DFT results

compound; space group; system; functional; remark; result
BaAuIn₃; I4mm; -; PBEsol; -; "product of resistivity and electron mean free path in the ab plane 13.70 10⁻¹⁶ Ω m²; ρλ along the c-axis 20.77 10⁻¹⁶ Ω m²; Voigt-Reuss-Hill Poisson ratio ν_VRH 0.318; longitudinal sound velocity vl (polycrystalline) 3.150 km/s; transverse wave speed cT in a polycrystalline solid 1.629 km/s; elastic Debye temperature θD 180.9 K"
Sc₂HfCu₂; P-3m1; cell parameters taken from Sc₂HfIr₂; PBEsol; doubtful: two programs disagree under PBEsol; product of resistivity and electron mean free path in the ab plane 16.09 10⁻¹⁶ Ω m²
hcp indium; -; -; PBEsol; -; "product of resistivity and electron mean free path in the ab plane 7.832 10⁻¹⁶ Ω m²; ρλ along the c-axis 6.452 10⁻¹⁶ Ω m²"
BaAlAu₂Ga; I-4m2; -; PBEsol; -; "product of resistivity and electron mean free path in the ab plane 9.440 10⁻¹⁶ Ω m²; ρλ along the c-axis 24.00 10⁻¹⁶ Ω m²; Voigt-Reuss-Hill Poisson ratio ν_VRH 0.361; longitudinal sound velocity vl (polycrystalline) 3.261 km/s; transverse wave speed cT in a polycrystalline solid 1.519 km/s; elastic Debye temperature θD 180.8 K"